Formula & Symmetry & System & Method & Result \\
\hline
MgMn₂(BO₃)₂ & No. 18 & - & r²SCAN & crystallographic density Dx 3.81 g/cc; energy above the lowest-energy combination of other phases 9 meV atom⁻¹; cohesion energy 5.87 eV per atom \\
Ra₃PbO (radium lead oxide) & No. 221 & - & r²SCAN & crystallographic density Dx 8.18 g/cc; energy above the lowest-energy combination of other phases -34 meV atom⁻¹; cohesion energy 3.42 eV per atom; N(EF) 0.02 per eV per atom \\
Fe2GaB2 & Cmmm & - & r²SCAN & crystallographic density Dx 7.38 g/cc; energy above the lowest-energy combination of other phases 73 meV atom⁻¹; cohesion energy 5.05 eV per atom; N(EF) 0.16 per eV per atom \\
Sr-Ni-Sn compound Sr₈NiSn & No. 139 & no spin & r²SCAN & crystallographic density Dx 2.87 g/cc; cohesion energy 2.24 eV per atom; N(EF) 1.379 per eV per atom \\